AuCu (space group No. 51) / LDA / DOS within ~0.4 eV of E$_F$ 0.261 states/eV per atom
Ti$_4$AuZnC$_2$ (space group No. 187) / HSE12s / DOS within ~0.4 eV of E$_F$ 0.475 states/eV per atom
TiMnFePt (space group No. 216) / N12 / DOS within ~0.4 eV of E$_F$ 0.689 states/eV per atom / spin polarization near E$_F$ 16.05 % / highest spin moment of any atom 3.205 μB
YZrBi (space group I4/mmm) / r2SCAN+rVV10 / DOS within ~0.4 eV of E$_F$ 0.907 states/eV per atom
La$_5$Ge$_2$Te (space group No. 69) / LDA / DOS within ~0.4 eV of E$_F$ 1.111 states/eV per atom
anti-ThCr2Si2-type La$_2$BiO$_2$ / r2SCAN+D3(BJ) / DOS within ~0.4 eV of E$_F$ 0.165 states/eV per atom
Sr4MgZn3 (space group Pmm2) / HSE06 / DOS within ~0.4 eV of E$_F$ 0.748 states/eV per atom
cubic Nb$_3$Sn, Ta-for-Nb substitution, 1/24 substitution / PBEsol (remark: doubtful: the cells may differ in a second way, such as a distortion that only some of them made, so their differences needn't come from the stated change) / DOS within ~0.4 eV of E$_F$ 1.136 states/eV per atom
BaPt2CuGa4 (space group R-3m), neutral Ba vacancy, 32-atom cell / vdW-DF2 / DOS within ~0.4 eV of E$_F$ 0.376 states/eV per atom
BaRu$_2$Ge$_2$ (space group No. 70), neutral Ru-on-Ge antisite defect, 30 atoms/cell / PBEsol / DOS within ~0.4 eV of E$_F$ 0.480 states/eV per atom
CoV (space group Pm-3m), Al substituting for Co, 1 in 16 / r²SCAN / DOS within ~0.4 eV of E$_F$ 0.694 states/eV per atom / spin polarization near E$_F$ 67.53 % / total spin moment per cell 31.18 μB / highest spin moment of any atom 1.570 μB
Pt$_7$Ag$_5$ (space group No. 10), Au-for-Ag substitution (next to 5 Ag and 7 Pt), 1/10 substitution / SOGGA / DOS within ~0.4 eV of E$_F$ 0.895 states/eV per atom